HSE06 hybrid DFT predicts that an InAlTe3(0 1 0) slab (space group P2_1/c) (4.1 Å thick film) has an ionization energy of 5.81 eV.

HSE06+D3(BJ) predicts that a sheet of W5S7Se3 (space group Cm) (2 layers) (remark: doubtful) has an ionization energy of 5.42 eV.

r2SCAN+rVV10 predicts that a La2MnNiO6(0 1 0) slab (space group P2_1/c) (5.4 Å thick film) has an ionization energy of 5.25 eV.

HSE12 predicts that a Cd2HgSeTe2(0 1 0) slab (space group Cmc2_1) (11.7 Å thick film) has an ionization energy of 5.94 eV.